crystal	symmetry	system	functional	valence band maximum below the vacuum level [eV]
Cd2SSe	#59	(0 1 0) slab, 11.0 Å slab	hybrid DFT (HSE06)	5.5
α-cristobalite BeF2	-	(0 0 1) slab, 8.3 Å slab	DFT (LDA)	9.7
NaScGe2O6	#15	(0 0 1) slab, 8.0 Å slab	hybrid DFT (HSE06)	6.8
CsTlO2	#166	(11-20) slab, 3.5 Å slab	hybrid DFT (HSE06)	4.9